DFT results

formula & symmetry & system & theory & remark & mean electron mass [electron masses] & measured \\
\hline
monoclinic ordered Sc0.875In0.125N & C2/m, no. 12 & biaxially strained by +1% in the (010) plane & PBEsol & doubtful & 0.26 & - \\
orthorhombic K3TaNb2O9 & Amm2, no. 38 & (100) biaxial strain, ε∥ = +4.5%, ε⊥ = 0 & r2SCAN & - & 0.70 & - \\
monoclinic ordered SnSe1.25S0.75 & Cm, no. 8 & +1% uniaxial strain parallel to [100] & PBE+D3 & - & 0.36 & - \\
Li8GeO6 & P63cm & +4.5% uniaxial strain along [1-100], other dimensions held & r2SCAN & - & 0.60 & - \\
rhombohedral ordered Mg0.2Zn0.8Se & R3m, no. 160 & - & LAK & - & 0.17 & - \\
orthorhombic ordered PbZr0.5Ti0.5O3 & Amm2, no. 38 & - & PBE & doubtful & 0.30 & - \\
tetragonal bismuth antimonate & I41/a, no. 88 & at p = 2.5 GPa & PBE & - & 0.75 & - \\
trigonal PbCdTe2 & P3m1, no. 156 & at p = 2 GPa & mBJ & - & 0.35 & - \\
monoclinic sodium chromite & C2/m, no. 12 & - & PBE & doubtful & 1.71 & - \\
monoclinic SnSi5C6 & C2, no. 5 & biaxially strained by +0.8% in the (100) plane & r2SCAN & - & 0.29 & - \\
cubic Ca6HfO8 & Fm-3m, no. 225 & - & PBE & - & 0.66 & - \\
AgCuO & Cmme & - & PBE & - & 0.79 & - \\
orthorhombic tridymite (silicon dioxide) & C2221, no. 20 & - & r2SCAN & - & 0.54 & SiO2 (amorphous): electron mass = 0.5 m_e (film, tunnelling effective mass, thermally grown thin oxide, Fowler-Nordheim tunnelling) \\
rhombohedral CdInAlO4 & R3m, no. 160 & biaxially strained by +1.5% in the (0001) plane & LAK & - & 0.26 & - \\
In2Ga4Se3S3 & - & isolated sheet, uniaxial Δa/a0 = +6%, with a the shortest lattice vector & PBEsol & - & 0.20 & - \\
Al8P7As & R3 & on the lattice of Ga8P7As & PBEsol & - & 0.19 & - \\